Calculated properties

Formula & Space group & Functional & net spin moment [μ_B/atom] \\
\hline
tetragonal Ca$_{2}$MgNpN$_{4}$ (calcium magnesium neptunium nitride) & I4/mmm, No. 139 & r²SCAN & 0.0 \\